Calculated properties

With DFT (r2SCAN), we obtain for the (11-20) surface of Ti3VAl2N2 (P3m1) (4.4 Å film) an E<sub>vac</sub> − E<sub>F</sub> of 3.71 eV.

Calculations on iodine replacing selenium (I<sub>Se</sub>) (site 1 of 2) in rhombohedral LaIr<sub>4</sub>Se<sub>8</sub> (#166) (1 in 16) with DFT (PBEsol) yield a ΔE<sub>sub</sub> of -0.34 eV.